DFT results

According to DFT-r2SCAN, neutral antisite indium on the aluminum sublattice in tetragonal Al$_2$InSb$_3$ [I$\bar{4}$m2] (30-atom cell, from the pure elements) has a formation energy of 0.03 eV.
According to PBE+D3, a 2D form of monoclinic In$_4$SSe$_3$ [Cm] (1 layer) has a calculated lowest direct bandgap of 1.751 eV.